Simulation summary

Formula & System & Functional & Remark & Result \\
\hline
Si & pair made of substitutional indium and a silicon vacancy (In$_\text{Si}$–V$_\text{Si}$), charge state 0, total spin 1/2, point group close to C2h & DD-PBE0 on HSE06 geometries & sensitive to the k-mesh & total spin-up minus spin-down population of the In atoms 0.00 electrons; total spin-up minus spin-down population of the Si atoms 1.00 electrons \\
InP (indium phosphide) & phosphorus interstitial (P$_\text{i}$), Q = 0, S = 1/2, point group ~Cs & hybrid DFT (HSE06) & - & total spin-up minus spin-down population of the In atoms 0.09 electrons; total spin-up minus spin-down population of the P atoms 0.91 electrons \\